c-boron nitride, Cr incorporated on the B sublattice (Cr_B), charge -1, spin 2, about Cs symmetry, nucleus: B with 4 N at 1.50 to 1.58 Å, 2.61 Å from the atom with the most spin by r2SCAN on HSE06 geometries (remark: in a test radical the isotropic part was over 25% off the all-electron value) -> ¹¹B Fermi contact term A_iso 4.76 MHz, ¹¹B anisotropic hyperfine constant b (A∥ = a + 2b) 1.09 MHz
wurtzite GaN [P63mc], B on Ga's site next to Fe on Ga's site, charge -1, spin 2, about C1 symmetry, nucleus: B with 4 N at 1.59 to 1.70 Å, part of the defect, 3.13 Å from the atom with the most spin by HSE06 hybrid DFT (remark: in a test radical the isotropic part was over 25% off the all-electron value) -> ¹¹B Fermi contact term A_iso 0.56 MHz, ¹¹B anisotropic hyperfine constant b (A∥ = a + 2b) 0.78 MHz